Compound  Symmetry  System  Method  Remark  Result
CaHfN2  R-3m  Mg_Ca defect, 1 out of 16  HSE06  -  theoretical widest gap near the Fermi level 1.477 eV; theoretical gap between filled and empty levels 1.477 eV
zirconium disulfide (ZrS2)  -  I_S defect in a sheet, 1 out of 24  r²SCAN  -  lattice constant a 3.698 Å; height between the outermost atoms 3.467 Å; mean distance from the doped site to its 3 nearest neighbours 3.063 Å; change in area per atom 0.263 %
LaCu2F6  C2/m  (010) surface, 6.1 Å film  r²SCAN  -  electron affinity 4.93 eV
Ca2Ag6Zn(10-10) slab  P-3m1  d_slab = 10.1 Å  MGGAC  doubtful  density of states within about 0.2 eV of the Fermi level 0.392 states/eV per atom
TiTa2Ru4Al  R-3m  -  HISS  -  theoretical band gap 0.00 eV
Y6Zn3SiGe2  C2/m  -  r²SCAN  -  volume 22.2 Å³ per atom
ZrTa2WC4  -  (11-20)-oriented film, film thickness ~8 Å  GGA-PBEsol  -  lattice constant a 5.468 Å; lattice constant b 10.47 Å; mean distance to the nearest neighbour 2.118 Å; height between the outermost atoms 6.395 Å
Hg3Zn2Te5  Cm  neutral Te vacancy (site 1 of 5), 30-atom cell  r²SCAN0  -  theoretical widest gap near the Fermi level 1.515 eV; theoretical gap between filled and empty levels 1.515 eV